Computed values

MS2 run on NbPb2ScO6 in Amm2, orthorhombic, biaxial ε∥ = -1%, (001) plane finished: harmonic mean of the directional hole effective masses = 0.561 m₀, elastic strain energy = 2.484 meV atom⁻¹, mean in-plane normal stress in the tension-positive convention = -2.633 GPa
MACE-MPA-0 (machine-learned potential) run on Ti2LaKO6 in Amm2, orthorhombic (remark: without LO-TO splitting) finished: highest phonon wavenumber at q = 0 (without LO–TO splitting) = 740 cm⁻¹
PET-OMAD-S (machine-learned potential) run on Ga5AlAs6 in P3m1, -1.2% biaxial strain in the (0001) plane finished: elastic strain energy = 3.048 meV atom⁻¹, mean in-plane normal stress in the tension-positive convention = -1.823 GPa
PET-OMat-S (machine-learned potential) run on ordered NbW0.5Mo0.5 in P2/m, monoclinic finished: incompressibility = 222 GPa
PBE run on NiPtFeMn in Pmmm, orthorhombic finished: net magnetic moment μ = 1.8 μB per atom
PBEsol run on PtPdAsI, two-dimensional structure, biaxial strain ε∥ = -1% (remark: doubtful) finished: work function φ = 4.8 eV
PET-MAD-S 1.6 (machine-learned potential) run on WMoSe6 in P4/mmm (remark: without LO-TO splitting) finished: highest phonon wavenumber at q = 0 (without LO–TO splitting) = 284 cm⁻¹
GFN1-xTB (tight binding) run on SnSi6C7 in I-4m2, tetragonal, biaxial ε∥ = -1%, (001) plane finished: calculated Eg (direct) = 2.040 eV
GFN1-xTB (tight binding) run on Al2GaPAs2 in I-4m2, tetragonal, biaxial ε∥ = +2%, (001) plane finished: elastic strain energy = 4.640 meV atom⁻¹, mean in-plane normal stress in the tension-positive convention = 1.628 GPa
PET-OMat-S (machine-learned potential) run on VBaS3 in P63/mmc, hexagonal finished: E_f = -1.4 eV atom⁻¹
rev-vdW-DF2 run on filled skutterudite Fe4LaP12 (remark: doubtful) finished: density of states within about 0.4 eV of the Fermi energy = 0.290 states/eV per atom
r2SCAN+rVV10 run on Ge2As2Te5 in P-3m1, +1.2% biaxial strain in the (0001) plane finished: calculated band gap = 0.3 eV
PBE0 run on SnGe13 in Cm, -2% biaxial strain in the (010) plane finished: calculated Eg (direct) = 0.769 eV
rev-vdW-DF2 run on SnGe7S2Se6 in Pm, +0.8% biaxial strain in the (001) plane finished: harmonic mean of the directional hole effective masses = 0.547 m₀, elastic strain energy = 0.736 meV atom⁻¹, mean in-plane normal stress in the tension-positive convention = 0.712 GPa
GFN1-xTB (tight binding) run on 2H-Si finished: elastic constant C44 = 34.55 GPa, Poisson's ratio (Voigt–Reuss–Hill average) = 0.272, empirical-model Hv = 6.728 GPa, longitudinal sound speed in the polycrystalline material = 8.197 km s⁻¹, isotropic aggregate VS = 4.587 km s⁻¹, elastic Debye temperature θD = 542.3 K [experimental value: Si (Fd-3m): Poisson's ratio 0.27 (298 K), longitudinal speed of sound 8.43 km/s (approximate, anisotropic), transverse speed of sound 5.34 km/s; Si (diamond, Fd-3m): Knoop hardness 1150 kgf/mm² (300 K); Si (phase not stated): Debye temperature 625 K (100 to 300 K, calorimetric, chosen to fit specific heat at 100-300 K)]
PET-OMat-S (machine-learned potential) run on PdHfTe2S2 in P2/m, monoclinic finished: E_f = -0.6 eV atom⁻¹